DFT results

| compound | symmetry | system | functional | remark | result |
|---|---|---|---|---|---|
| W | Im-3m | V migration by the vacancy mechanism, bcc, on W's site, paired with a vacancy of W | r²SCAN | - | migration barrier in all three dimensions 1.99 eV; peak energy of the highest guest-atom jump 1.64 eV; Arrhenius activation energy for diffusion 5.71 eV; formation energy ΔE_f per vacancy 3.67 eV; dopant–vacancy binding energy (positive for a bound pair) -0.05 eV |
| monoclinic hafnia | - | Au diffusing interstitially, 3+ charge state | HSE06 | In earlier runs, with structures that HSE06 relaxed itself, its barrier was 3.87 eV, so r2SCAN's may not suit this or the later methods; this method missed its lab check | migration energy for three-dimensional diffusion 4.06 eV |
| fluorite-type calcium fluoride | - | migration of the Cl_F–Vac_F pair, 1+ charge state | r²SCAN | - | migration barrier in all three dimensions 0.49 eV; peak energy of the highest guest-atom jump 0.16 eV |
| gallium(III) nitride (GaN) | - | migration of the Ge_Ga–Vac_Ga pair, 2- charge state | RPA+ on r2SCAN's orbitals | this method missed its lab check | migration energy within the (0 0 1) plane 2.63 eV |
| Al2O3 | C2/m | F migration by the vacancy mechanism, θ-phase, on O's site, paired with a vacancy of O, charge +3 | HSE06 | The guest and the vacancy have formal charges of one sign, so they may repel, and be kept together only by the definition | migration barrier along [0 1 0] 1.89 eV; peak energy of the highest guest-atom jump 1.94 eV |
| ordered ZnTe0.75Se0.25 | P-43m | Zn diffusing interstitially, ion charge: 2, path: the easiest | r2SCAN+rVV10 on a learned potential's paths | - | diffusion energy barrier 0.50 eV |
| bixbyite yttria | - | Cl diffusing interstitially, 1+ charge state | HSE06 | - | migration barrier in all three dimensions 1.68 eV |
| zinc-blende boron arsenide | - | Li diffusing interstitially, 1+ charge state | HSE06 | this method missed its lab check | migration energy for three-dimensional diffusion 1.40 eV |
| hexagonal boron nitride | - | Mg diffusing interstitially, 2+ charge state | r²SCAN | this method missed its lab check | migration energy within the (0 0 1) plane 0.84 eV |
| zinc-blende beryllium sulphide | - | Be diffusing interstitially, ion charge: 2, path: the easiest | r2SCAN on a learned potential's paths | - | diffusion energy barrier 0.82 eV |
| La2O3 | - | Au migration by the interstitial mechanism, hexagonal, charge +1 | r²SCAN | this method missed its lab check | migration energy within the (0 0 1) plane 0.48 eV |
| zinc telluride (ZnTe) | - | B diffusing interstitially, 1- charge state | HSE06 | - | migration barrier in all three dimensions 0.78 eV |
| zinc(II) selenide (ZnSe) | - | Cu diffusing interstitially, 1+ charge state | RPA+ on HSE06's orbitals | this method missed its lab check | migration energy for three-dimensional diffusion 0.33 eV |
| anatase titania | - | migration of the S_O–Vac_O pair, 2+ charge state | HSE06 | - | migration barrier in all three dimensions 2.00 eV |
| bixbyite indium(III) oxide | - | vanadium diffusing interstitially, 5+ charge state | RPA+ on HSE06's orbitals | this method missed its lab check | migration energy for three-dimensional diffusion 1.60 eV |
| Ag2MgSiTe4 | I-42m | Ag vacancy hopping, ion charge: 1, path: the easiest | HSE06 on a learned potential's paths | - | diffusion energy barrier 0.68 eV |
| orthorhombic lanthanum scandate | Pnma | La vacancy hopping, ion charge: 3, path: the easiest | HSE06 on a learned potential's paths | - | diffusion energy barrier 3.27 eV |
| germanium (Ge) | - | In diffusing interstitially, 1+ charge state | HSE06 | - | migration energy for three-dimensional diffusion 1.35 eV |
| rutile stannic oxide | - | Ca diffusing interstitially, 2+ charge state | RPA+ on r2SCAN's orbitals | this method missed its lab check | migration barrier along [0 0 1] 0.26 eV |
| indium(III) phosphide (InP) | - | Be diffusing interstitially, 2+ charge state | RPA+ on r2SCAN's orbitals | - | migration energy for three-dimensional diffusion 1.02 eV |
| zinc(II) oxide (ZnO) | - | Ar diffusing interstitially, neutral charge state | r²SCAN | - | migration barrier within the (0 0 1) plane 0.69 eV; E_m (3D, upper bound) 0.89 eV |
| Ir | Fm-3m | V migration by the vacancy mechanism, fcc, on Ir's site, paired with a vacancy of Ir | r²SCAN | - | migration barrier in all three dimensions 2.50 eV; peak energy of the highest guest-atom jump 2.00 eV; Arrhenius activation energy for diffusion 4.27 eV; formation energy ΔE_f per vacancy 1.58 eV; dopant–vacancy binding energy (positive for a bound pair) -0.20 eV |
| strontium iridium oxide (Sr3IrO6) | R-3 | O vacancy hopping, ion charge: -2, path: the easiest | r2SCAN on a learned potential's paths | - | diffusion energy barrier 1.97 eV |
| bulk 2H-molybdenum disulphide | - | C diffusing interstitially, neutral charge state | HSE06 | - | migration barrier within the (0 0 1) plane 2.10 eV |